DFT results

Pt4AlSi (P4/nmm) by DFT-r2SCAN → total magnetic moment per atom 0.0 μB per atom
Pb2WO5 (C2/m) by DFT-PBE → theoretical density 7.48 g/cm3, energy relative to competing phases -19 meV per atom, energy of cohesion 5.48 eV per atom
MnCo3NiAl3 (R-3m) by DFT-PBE → cell volume per atom 12 Å3/atom
Ba2Cd(BO3)2 (C2/m) by DFT-r2SCAN → ΔE_f -2.7 eV per atom
Li4MgN2 (R3m) by DFT-r2SCAN → total magnetic moment per atom 0.0 μB per atom
SrAlGeH (P3m1) by a fit to the RPA's screening (on r2SCAN's bands) → range-separation parameter 1.19 Å⁻¹
MnCoRhAs (F-43m) by DFT-r2SCAN → maximum local magnetic moment 3.73 μ_B, magnetisation μ_0M 1.31 T, absolute DOS spin polarization at E_F 85 %, energy of the lowest non-ferromagnetic order relative to the ferromagnetic state 198.1 meV per magnetic atom
Cu2CoCrO4 (P-3m1) by r2SCAN+U → theoretical density 6.07 g/cm3, energy relative to competing phases 14 meV per atom
Ba2Mn2As2O (P-4m2) by DFT-r2SCAN → maximum local magnetic moment 3.94 μ_B, magnetisation μ_0M 0.00 T, energy of the lowest non-ferromagnetic order relative to the ferromagnetic state -459 meV per magnetic atom
Np2AsTe (R-3m) by DFT-PBE → theoretical density 10.23 g/cm3, energy relative to competing phases -17 meV per atom, energy of cohesion 4.62 eV per atom, D(E_F) 2.56 per eV per atom
Na2CuF5 (P4/m) by DFT-r2SCAN → ΔE_f -2.3 eV per atom
ScNbSe4 (P2/m) by DFT-r2SCAN (remark: the magnetic order is undecided) → total magnetic moment per atom 0.0 μB per atom
CsSnBr3 (P212121), nonmagnetic calculation by HSEsol → ΔE_f -1.3 eV per atom
Ti3B4C (R-3m) by DFT-PBE → ΔE_f -1.0 eV per atom
CaRh2B (P6222) by DFT-r2SCAN → total magnetic moment per atom 0.0 μB per atom
TaVOs (I4mm) by DFT-r2SCAN → theoretical density 15.58 g/cm3, energy of cohesion 7.27 eV per atom, D(E_F) 0.62 per eV per atom